DFT results

transition-state theory on HSE06-D3(BJ)//r²SCAN+rVV10 predicts that H2 adsorbed on methylated amorphous SiO2 (a model of SiOCH), with 2.8 Si-CH3 and 1.4 OH per nm², carrying the product of Ru(chd)(CO)3 → Ru(chd)(CO)2* + CO (1.45 nm² surface unit cell, gas-phase pressure of 10 Pa) (remark: not checked against measurements; one patch of a glass that a learned potential made; the slab may have a lower form) has a log10 of the equilibrium fractional coverage by the intact molecule, ignoring reactions (250 °C) of -6.9.